DFT results

Co$_{2}$Fe$_{3}$Ni$_{5}$ (P3m1), Cu$_{Ni}$ (site 5 of 5), 20% Cu; DFT (PBEsol); cell length a: 2.464 Å; lattice constant c: 20.28 Å; average distance from the impurity site to the 12 nearest atoms: 2.497 Å; relative change in volume per atom: 0.835 %